## SrAg2GeS4 (I222)
r²SCAN+SOC results
remark: doubtful: it includes the strain energy of another functional's geometry
formation energy: -0.90 eV atom⁻¹

## Li2WF6 (P-31m), neutral F vacancy, 27-atom cell, from the pure elements
r2SCAN results
defect formation energy: 6.00 eV

## Pd12Au3Sb (P4/mmm), neutral vacancy on the palladium sublattice (site 4 of 5), 32 atoms/cell
r2SCAN results
average outward displacement of the defect's nearest neighbors: -0.039 Å
maximum host-atom displacement: 0.079 Å

## MgLa2Cu2 (P4/mbm), neutral Cu-on-Mg antisite, 30-atom cell
BEEF-vdW results
DOS near EF (about ±0.4 eV): 0.956 states/eV per atom